Calculated properties

Cl substituting for O (6-fold site) in Na6MgO4 (space group P63mc) (1 in 16) was studied in HSE06, where its calculated largest gap near EF equals 2.796 eV and its calculated energy of the lowest unoccupied state relative to the highest occupied state equals 0.000 eV.
Within PBE, an In-for-Pb substitution (In_Pb) in Pb2ZrTiO6 (PZT 50/50) (space group Pmm2, no. 25) (1 out of 8) is found to have a total magnetic moment per cell of 1 Bohr magnetons and a maximum site-projected spin moment of 0.719 Bohr magnetons.
The (11-20) surface of ZnHgSSe (space group R3m) (4.1 Å film) was studied in PBEsol, where its γ_surf equals 0.2 J/m^2.
Within revPBE+D3(BJ), InBP2(11-20) surface (space group R3m, no. 160) (thickness t = 5.5 Å) is found to have an E_vac − E_CBM of 4.0 eV.
antiperovskite Sc3InN (space group Pm-3m, no. 221) was studied in PBE, where its electronic DOS in a window of about ±0.4 eV centered on the Fermi energy equals 0.463 states/eV per atom, its VRH shear modulus G equals 82.06 GPa, its VRH-averaged elastic modulus E equals 195.6 GPa, its single-crystal elastic constant C11 equals 211.4 GPa, its single-crystal elastic constant C12 equals 53.07 GPa and its single-crystal elastic constant C44 equals 84.05 GPa.
Within PET-OMAD-S (machine-learned potential), TaVN2 (space group P321, no. 150) is found to have a formation energy from the elements of -1.2 eV/atom.
In substituting for Si (site 2 of 3) in wollastonite (CaSiO3) (space group P-1) (1 in 6) was studied in r2SCAN+rVV10, where its calculated largest gap near EF equals 4.316 eV and its calculated energy of the lowest unoccupied state relative to the highest occupied state equals 0.000 eV.
Ga3N2As (space group P3m1, no. 156) was studied in PBEsol, where its electronic DOS in a window of about ±0.4 eV centered on the Fermi energy equals 0.125 states/eV per atom.
Within HSE06@PBE, a (0001) film of AlN (aluminum nitride) (roughly 15 Å in thickness, outermost Al sites occupied by In) is found to have a calculated energy gap of 1.1 eV.
rutile vanadium dioxide(100) surface (thickness t = 6.8 Å) was studied in revPBE, where its electronic DOS in a window of about ±0.2 eV centered on the Fermi energy equals 0.844 states/eV per atom.
Within PBEsol, As3N5 (space group Imm2) is found to have a harmonic average of the effective mass of holes over crystal directions of 1.413 mₑ, a VRH shear modulus G of 60.72 GPa, a VRH-averaged elastic modulus E of 149.0 GPa, a highest phonon frequency at q = 0 for the cell used in the calculation of 952.4 cm⁻¹, a Voigt-Reuss-Hill Poisson ratio ν_VRH of 0.227 and a longitudinal wave velocity of the polycrystalline aggregate of 5.648 km s⁻¹.
Within PBE, a neutral missing Si atom (v_Si) in In2Si2O7 (indium disilicate) (space group C2/m, no. 12) (33-site supercell) (remark: doubtful) is found to have a maximum site-projected spin moment of 0.854 Bohr magnetons.
Within PET-OMat-S (machine-learned potential), Na2Li2Se3S (space group P3m1, no. 156) is found to have a highest phonon frequency at q = 0 for the cell used in the calculation of 348.3 cm⁻¹.
Within RPBE, the (11-20) surface of Sn2GeSi (space group R3m) (6.4 Å film, hydrogen-capped) is found to have an ionization potential (IP) of 4.7 eV.
Within PBE+D3(BJ), ordered Mg0.5Zn0.5O(100) surface (space group Pmn2_1, no. 31) (thickness t = 9.9 Å) is found to have an ionization potential (IP) of 5.6 eV.
Mo3RuSi4 (space group P-6m2, no. 187) was studied in PBEsol, where its ρ_calc equals 7.378 g/cm³, its average nearest-neighbor distance equals 2.469 Å, its unit-cell parameter a equals 6.075 Å, its unit-cell parameter c equals 3.530 Å, its average distance from Ru to its 6 nearest neighbors equals 2.443 Å and its average distance from Mo to its 6 nearest neighbors equals 2.504 Å.
Mg2Cd4Te5S (space group Cm) was studied in r²SCAN, where its formation energy from the elements equals -0.8 eV/atom.
Within PBE, CoNiAl2(110) surface (space group P4/mmm, no. 123) (thickness t = 4.0 Å) (remark: doubtful: it includes the strain energy of another functional's geometry) is found to have a γ_surf of 1.9 J/m^2.
A sheet of In2NCl (space group Pmn2_1, no. 31) (1 ML) was studied in PBE+D3(BJ), where its average nearest-neighbor distance equals 2.198 Å, its thickness excluding van der Waals radii equals 5.684 Å, its unit-cell parameter a equals 3.607 Å and its length of lattice vector b equals 11.00 Å.
Within revTPSS, a Ta-for-Ti substitution (Ta_Ti) in TiNbGe2 (space group Cmmm, no. 65) (12.5% Ta doping) is found to have an electronic DOS in a window of about ±0.4 eV centered on the Fermi energy of 0.551 states/eV per atom.
Within LDA, GeSiO4 (space group P-421m) is found to have a calculated energy gap of 3.3 eV.
Within PET-OMat-S (machine-learned potential), RuPtPd4Bi6 (space group R-3, no. 148) is found to have a shear sound speed (polycrystalline) of 1.430 km s⁻¹ and a Debye temperature (elastic) of 169.3 K.
Within PBEsol, Ba2PbAs2(100) surface (space group Cmc2_1, no. 36) (thickness t = 8.9 Å) is found to have an E_vac − E_CBM of 2.3 eV.
Within PBEsol, a (111) film of Mo (about 8 Å thick) is found to have a calculated energy gap of 0.0 eV.